According to PBEsol on HSE06 geometries, the B–C complex (BSi–CSi) in 4H-silicon carbide [P6_3mc] (4H polytype, charge 0, spin 1/2, on the quasi-cubic site of Si and the quasi-cubic site of Si, about C1 symmetry, nucleus: Si with 4 C at 1.87 to 1.90 Å, 1.9 Å from the atom with the most spin) (remark: the isotropic part lacks core polarization) has an isotropic ²⁹Si hyperfine coupling a of 24.3 MHz and an axial ²⁹Si hyperfine coupling b (A∥ = a + 2b) of 0.22 MHz. According to HSE06, the Zn–Co complex (Zn_Si–Co_i) in silicon (charge -1, spin 1, about C3v symmetry, nucleus: Si with 4 Si at 2.36 to 2.39 Å and 1 Co at 2.78 Å, 2.78 Å from the atom with the most spin, mean of 3 alike) (remark: the isotropic part lacks core polarization) has an isotropic ²⁹Si hyperfine coupling a of -11.9 MHz and an axial ²⁹Si hyperfine coupling b (A∥ = a + 2b) of -0.60 MHz.